* Lu2S3 (R-3c): DFT (r2SCAN) electron DOS effective mass 6.2 m_e, effective density of states for electrons at room temperature 3.9e+20 cm⁻³, energy distance from the lowest conduction band to the next 0.00 eV, hole mass 1.0 m_e, hole DOS mass m_dh 1.2 m_e, N_V (300 K) 3.2e+19 cm⁻³
* Na3Y2BiSe6 (C2/m): r2SCAN+rVV10 electron DOS effective mass 1.3 m_e, effective density of states for electrons at room temperature 3.7e+19 cm⁻³, energy distance from the lowest conduction band to the next 0.18 eV, hole mass 1.3 m_e, hole DOS mass m_dh 4.9 m_e, N_V (300 K) 2.7e+20 cm⁻³